r2SCAN run on tetragonal Fe3B (space group I-4) finished: cell volume per atom = 9.9 Å^3/atom
r2SCAN run on RePN3 (space group C2/c) finished: E_form = -0.32 eV per atom
PBEsol run on Ni6Ge2P (space group P-62m) finished: density = 8.59 g/cm3, D(EF) = 0.22 per eV per atom
r²SCAN+rVV10 run on KMgInSb2 (space group Pnma) finished: magnetic moment = 0.00 μ_B/atom
r²SCAN+U run on Tl2CuNiCl6 (space group I4/mmm) finished: largest local moment = 1.60 μ_B, magnetic polarization J = 0.00 T, energy by which FM order is favored over the best competing order = -3 meV per magnetic atom
r²SCAN+rVV10 run on Rb3As7 (space group Cm) finished: magnetic moment = 0.00 μ_B/atom
r2SCAN run on LiMnCrO4 (space group Imma) finished: largest local moment = 2.54 μ_B, magnetic polarization J = 0.00 T, energy by which FM order is favored over the best competing order = -22.8 meV per magnetic atom
the RPA on the volume (on PBEsol's orbitals) run on chalcopyrite CuAlTe2 finished: volume in the random-phase approximation = 27.36 Å^3/atom
r2SCAN run on Rb4Cu5O10 (space group C2/m) finished: magnetic moment = 0.05 μ_B/atom
PBE run on CaCrF4 (space group I4/mcm) finished: cell volume per atom = 13.5 Å^3/atom
r2SCAN run on CrSeCl (space group I4_1md) finished: largest local moment = 2.96 μ_B, magnetic polarization J = 0.53 T
r2SCAN run on EuPdGaSn (space group Cmc2_1) finished: shear modulus = 27 GPa, Young's modulus E = 69 GPa